Within r2SCAN+rVV10, a gain peak (mostly the bend of OH bonded to Hf and Si) in the infrared difference spectrum (after less before, reacting groups only, field normal to the surface, 20 cm-1 line width) of the step O-HfCl3* + HCOOH → O-HfCl2(O2CH)* + HCl (earlier: HfCl4 binds at O-H and loses Cl as HCl) on α-cristobalite SiO2(101) with 4.9 single silanols per nm² (1.6 nm² cell) (remark: such values missed their lab check in r2SCAN+rVV10; the product may have lower forms) is found to have a harmonic frequency of 1117 cm^-1.